We ran hybrid DFT (HSE06) on Y₂Ge₂O₇ (C2/m) (+2% biaxial strain in the (001) plane) and found that its longest distance from Ge to its first shell of neighbours is 1.753 Å and its strain normal to the (001) plane is -2.256 %.